Computed values

| formula | space group | functional | result |
|---|---|---|---|
| Zr36Ni11BiN12 | Pmm2 | DFT-r2SCAN | net magnetic moment 0.0 μB per atom |
| CsAlO2 | C2/c | DFT-r2SCAN | formation energy -2.6 eV per atom |
| Mn3Al2B | P4132 | DFT-r2SCAN | net magnetic moment 1.3 μB per atom |
| tetragonal Mo$_9$VAs$_8$(110) surface | P4/m | DFT-PBEsol | work function 4.3 eV |